Simulation summary

| formula | functional | remark | activation energy from the adsorbed reactant [eV] |
|---|---|---|---|
| elementary step MoO2(C2H5)Br* + * → MoO2(C2H4)Br* + H* on Mo(110) | rev-vdW-DF2 | this method missed its lab check | 0.60 |
| formation of cyclo[CCHCH(O)CHCHCH]* and H* from cyclo[CH(O)CHCHCHCHCH]* on the Ru(10-15) facet | rev-vdW-DF2 | this method missed its lab check | 0.71 |